First-principles data

NiC2N2S2 in C2/m, neutral N-on-S antisite, 42-atom cell, from the pure elements; HSE06 (remark: doubtful: it includes the strain energy of another functional's geometry); formation energy: 2.0 eV
NbW3 intermetallic in Fm-3m, neutral Nb_W center (next to 4 Nb and 4 W), W-rich limit, 32-atom supercell; rev-vdW-DF2 (remark: doubtful: it includes the strain energy of another functional's geometry); formation energy: 0.3 eV
tungsten titanium tin sulfide WTi2SnS8 in C2/m, neutral W_i center, 36-atom supercell, referenced to the pure elements; PET-OMAD-S (machine-learned potential); formation energy: 0.9 eV
MgY3Cu8 intermetallic in Cm, neutral V_Y center (next to 12 Cu, 1 Mg and 3 Y), 36-atom supercell, referenced to the pure elements; r²SCAN; formation energy: 0.8 eV
barium calcium zinc selenide BaCa2ZnSe4 in Cmcm, neutral Ca_Zn center, 32-atom supercell, referenced to the pure elements; PET-OMat-S (machine-learned potential); formation energy: -1.3 eV
Mg3Sc4Al intermetallic in P4/mmm, neutral V_Mg center (14-fold site), 32-atom supercell, referenced to the pure elements; vdW-DF2; formation energy: 1.5 eV
scandium palladium silver oxide Sc3PdAg3O8 in C2/m, neutral V_Sc center (site 2 of 2), 30-atom supercell, referenced to the pure elements; r2SCAN+rVV10; formation energy: 12.8 eV
Zr3TaSe7Te in Cm, neutral Te_i center, 36-atom supercell, referenced to the pure elements; r²SCAN (remark: doubtful: it includes the strain energy of another functional's geometry); formation energy: 3.0 eV
Ga2PAs in P2_1/m, neutral V_As center, 32-atom supercell, referenced to the pure elements; HSE06 (remark: doubtful: it includes the strain energy of another functional's geometry); formation energy: 2.9 eV
magnesium zirconium nitride MgZr3N in Pmmm, neutral O_i center, 30-atom supercell, referenced to the pure elements; r²SCAN; formation energy: -5.1 eV
Y2Au3Al4Sn intermetallic in P-4m2, neutral V_Al center (site 1 of 3), 40-atom supercell, referenced to the pure elements; PBEsol; formation energy: 2.4 eV
cesium lanthanum indium bromide CsLaIn2Br6 in R3, neutral La_In center (site 1 of 2), 40-atom supercell, referenced to the pure elements; optPBE-vdW (remark: doubtful: it includes the strain energy of another functional's geometry); formation energy: -0.6 eV
Be3CdZn3S7 in R3m, neutral Li interstitial, 42-atom cell, from the pure elements; r2SCAN+D4 (remark: doubtful: it includes the strain energy of another functional's geometry); formation energy: 0.7 eV
TiMo2Se6 in P3m1, neutral Se vacancy (site 3 of 6), 36-atom cell, from the pure elements; r²SCAN (remark: doubtful: it includes the strain energy of another functional's geometry); formation energy: 3.2 eV
CdHg5STe5 in Cm, neutral V_Te center (site 3 of 5), 36-atom supercell, referenced to the pure elements; LDA (remark: doubtful: it includes the strain energy of another functional's geometry); formation energy: 2.1 eV
vanadium manganese selenide VMn2Se3 in Pm, neutral Mn_i center, 24-atom supercell, referenced to the pure elements; BEEF-vdW (remark: doubtful: it includes the strain energy of another functional's geometry); formation energy: 0.7 eV